[GGA-PBEsol] La2Sn2O7 (Fd-3m), Rh substituting for Sn, 1 in 8: total spin moment m_s of the cell = 1 Bohr magnetons, highest spin magnetic moment among all atomic sites = 0.566 Bohr magnetons
[r²SCAN] FrY2F7 (Cmmm), O(F) (site 2 of 3), 1/21 substitution: total spin moment m_s of the cell = 1 Bohr magnetons, highest spin magnetic moment among all atomic sites = 0.896 Bohr magnetons
[r²SCAN] NiTa2O6 (P42/mnm), P substituting for Ni, 1 in 4: total spin moment m_s of the cell = 5 Bohr magnetons, highest spin magnetic moment among all atomic sites = 1.552 Bohr magnetons
[WC] Rb2NiCl5 (I4mm), K substituting for Rb, 1 in 8: total spin moment m_s of the cell = 4 Bohr magnetons, highest spin magnetic moment among all atomic sites = 0.693 Bohr magnetons
[rVV10] ordered W0.2Mo0.8S1.6Se0.4 (Cm), Fe(Mo) (site 3 of 4), 1/12 substitution (remark: doubtful: it relaxed to a cell whose proportions differ from the given one's by over 8%): total spin moment m_s of the cell = 2 Bohr magnetons, highest spin magnetic moment among all atomic sites = 1.317 Bohr magnetons
[r2SCAN+rVV10] CaV2O5 (P21/m), Ir(Ca), 1/4 substitution: total spin moment m_s of the cell = 1 Bohr magnetons, highest spin magnetic moment among all atomic sites = 0.780 Bohr magnetons
[TPSS] Ru2Ge3 (P-4c2), Mo substituting for Ge (5-fold site), 8.33% Mo: total spin moment m_s of the cell = 1.927 Bohr magnetons, highest spin magnetic moment among all atomic sites = 0.991 Bohr magnetons
[HSE06] Sc2InN3 (P4/mmm), V(In)^{0}, 48-atom supercell (remark: doubtful): total spin moment m_s of the cell = 0.500 Bohr magnetons, highest spin magnetic moment among all atomic sites = 0.223 Bohr magnetons
[AM05] La3LuO6 (R-3), Lu(i)^{0}, 40-atom supercell: total spin moment m_s of the cell = 1 Bohr magnetons, highest spin magnetic moment among all atomic sites = 0.069 Bohr magnetons
[r2SCAN+D3(BJ)] NbMoS3Se (Cm), Bi substituting for Se (next to 3 Mo), 1 in 6 (remark: doubtful: two programs disagree under rVV10): total spin moment m_s of the cell = 2.413 Bohr magnetons
[r²SCAN] K2InBiCl6 (R3), Ba(K) (site 2 of 2), 1/8 substitution: total spin moment m_s of the cell = 1 Bohr magnetons, highest spin magnetic moment among all atomic sites = 0.425 Bohr magnetons
[GGA-PBEsol] Mg3MnN3 (P-3), V(N)^{0}, 42-atom supercell: total spin moment m_s of the cell = 1 Bohr magnetons, highest spin magnetic moment among all atomic sites = 1.510 Bohr magnetons
[GAM] 8H-carborundum, Zn(Si) (site 4 of 4), 3.12% Zn doping (remark: doubtful: the moment doesn't fit the electron count, so bands are partly filled on this k-mesh): total spin moment m_s of the cell = 0.625 Bohr magnetons, highest spin magnetic moment among all atomic sites = 0.076 Bohr magnetons
[mTASK] Li8TeSe3O16 (P2), V(Li)^{0} (site 5 of 5), 28-atom supercell: total spin moment m_s of the cell = 1 Bohr magnetons
[B3PW91] half-Heusler TiPtGe (F-43m), Y substituting for Ti, 1 in 8 (remark: doubtful): total spin moment m_s of the cell = 0.250 Bohr magnetons, highest spin magnetic moment among all atomic sites = 0.028 Bohr magnetons
[r²SCAN] Zr3Mn8Ga (P3m1), V(Zr)^{0} (next to 1 Ga, 12 Mn and 3 Zr), 36-atom supercell (remark: doubtful: the cells may be in different spin or electronic states, so their differences needn't come from the stated change): total spin moment m_s of the cell = 2.277 Bohr magnetons, highest spin magnetic moment among all atomic sites = 2.457 Bohr magnetons